Computed values

Compound & Space group & Method & Energy of formation [eV per atom] \\
\hline
NiRuIr2 & Pmmm & r²SCAN & 0.0 \\
CaSn2S3 & P21/m & r²SCAN & -1.1 \\
Ba₂HTeO₆ & P1 & r²SCAN & -1.9 \\
Rb₃LiPtO₄ & C2/c & r²SCAN & -1.4 \\
RaMn₂As₂ & I4/mmm & r2SCAN+rVV10 & -1.0 \\
RbHI₃ & C2/m & r2SCAN+rVV10 & -0.6 \\
Y₂IrSi₃ & Fmmm & r²SCAN & -1.0 \\
Ca7SnN6 & Ibam & r²SCAN & -0.9 \\
AgTe2 & P63/mmc & r2SCAN+rVV10 & 0.0 \\
Ag₅AuGa₂ & Immm & r²SCAN & 0.0 \\
Ba₆N₃IBr₂ & P3̄m1 & r2SCAN+rVV10 & -1.4 \\
LaYIr & C2/m & r²SCAN & -0.7 \\
CaMgAu4Zn2 & R-3m & r²SCAN & -0.5 \\
SrCoNbO₅ & C2/c & r2SCAN+U & -2.6 \\
K3Ge(OH)S3·H2O & P-1 & r²SCAN & -1.2 \\
Lu₅Re₂C₇ & Cmmm & r²SCAN & -0.5 \\
Y₃In₃Al₂ & Cmcm & r²SCAN & -0.6 \\
Sc₃Pd₂Au₂ & C2/m & r²SCAN & -0.8 \\
Ba₅AuAs & P2₁/m & r2SCAN+rVV10 & -0.7 \\
CaBi₃O(PO₄)₃ & P2₁/m & r²SCAN & -2.2 \\
Th₃Bi₂N₂ & C2/m & r2SCAN+rVV10 & -1.5 \\
V₄ReRu & P4/mmm & r²SCAN & -0.4 \\
LiCaPuF8 & C2 & r2SCAN+U & -3.5 \\
C₁₅H₁₇AgN₂O₂S & P1̄ & r2SCAN+rVV10 & -0.1 \\
LaPt₃Ga₄ & P4/mmm & r²SCAN & -0.9 \\
Sc4Pd5Pt4 & I4/m & r²SCAN & -1.0 \\
LiBaGaN₂ & C2/m & r²SCAN & -0.6 \\
Ni5CoSe8 & F-43m & r²SCAN & -0.4 \\
Ac₃CoO₆ & Cmc2₁ & r2SCAN+U & -3.1 \\
Ni12SiSb3 & P4/mmm & r²SCAN & -0.2 \\
HfCo₂Ni & P4/mmm & r²SCAN & -0.2 \\
MgTiO(BO₃) & Pmc2₁ & r2SCAN+U & -3.0 \\